The reaction H2S(g) → SH* + H* (dissociative adsorption) at two bonded surface atoms (bare Si and bare Si) on Si(110) surface with all other surface sites capped by H (lateral cell area of 1.25 nm²) was studied in r2SCAN+rVV10 (remark: this method missed its lab check on barriers), where its ΔE‡ (from the adsorbed state) equals 0.15 eV, its ETS relative to separated reactants equals -0.72 eV and its barrier for the reverse reaction equals 2.07 eV.